1. a-In-Ga-O (cation ratio In:Ga = 1:5), O atom (bonded to 1 In and 2 Ga at 1.86 to 2.11 Å) (the higher in coupling of 2 such), undefected host, quenched structure no. 4: HSE06 on r²SCAN geometries (remark: such values missed their lab check; a learned potential made the glass) quadrupole coupling C_Q of ¹⁷O 5.12 MHz